Calculated properties

1. V2N in P-31m, O migration by the interstitial mechanism, at the highest saddle for diffusion within the (001) plane, O next to 4 V: r²SCAN ħω of O (softer of two modes perpendicular to the path, fixed host) 39 meV, ħω of O (stiffer of two modes perpendicular to the path, fixed host) 94 meV